We ran r²SCAN+rVV10 on rev-vdW-DF2 geometries on an ordered monolayer of the amine C18H39N (R-NH2 → RNH2*, R = octadecyl) on bare rutile TiO2(110) (remark: not checked against measurements; sensitive to the slab's thickness; a small difference, which magnifies errors; at one density or more, not every molecule is bonded to the surface) and found that its reaction energy per added molecule (on going from 3.49 to 5.23 per nm², negative if favourable) is -1.9 eV.
We ran rev-vdW-DF2 on an ordered monolayer of the carboxylic acid C7HF5O2 (R-COOH → RCOO* + ½ H2, R = pentafluorophenyl) on clean platinum (111) surface (remark: not checked against measurements; a small difference, which magnifies errors) and found that its reaction energy per added molecule (on going from 3.00 to 3.75 per nm², negative if favourable) is -1.4 eV and its reaction energy per added molecule (on going from 3.75 to 4.28 per nm², negative if favourable) is -1.0 eV.